Calculated properties

compound	symmetry	method	result
LaIr2Sn2	#139	r2SCAN	volume-normalized absorption cross section of a small nanosphere in water (400–700 nm) 16 μm²/μm³; volume-normalized absorption cross section of a small nanosphere in water (700–1350 nm) 9.2 μm²/μm³
Th2RhB10	#55	r2SCAN	DOS(E_F) 0.18 per eV per atom
Y3Al4Si6	#164	r2SCAN	average volume of yttrium atoms by Bader partitioning 16.0 Å3; average volume of aluminum atoms by Bader partitioning 8.0 Å3; average volume of silicon atoms by Bader partitioning 29.5 Å3
MgB2C2	Cmce	r2SCAN	calculated volume deformation potential of the minimum direct band gap -0.53 eV; incompressibility K 144 GPa